{"formula": "As1 Au4 In2 Sb1", "sg": "I4/mmm", "xc": "PET-OMat-S (machine-learned potential)", "volume [Å³/atom]": 22.9}
{"formula": "zinc hexafluorogermanate", "sg": "P-31c", "xc": "BEEF-vdW", "remark": "doubtful: it includes the strain energy of another functional's geometry", "energy of formation [eV/atom]": -2.43}
{"formula": "Cd2 Hg4 S3 Se3", "sg": "P3m1", "case": "(0001) biaxial strain, ε∥ = +3.6%, ε⊥ = 0", "xc": "Stillinger-Weber (force field)", "energy relative to the unstrained cell [meV/atom]": 28.38, "mean in-plane stress, positive in tension [GPa]": 4.485}
{"formula": "Y6ScGaN8", "sg": "P2/m", "xc": "r2SCAN", "density [g/cm³]": 5.781, "mean distance to the nearest neighbour [Å]": 2.354, "lattice constant a [Å]": 5.908, "lattice constant b [Å]": 3.371, "lattice constant c [Å]": 11.11, "β of the conventional cell [°]": 99.40}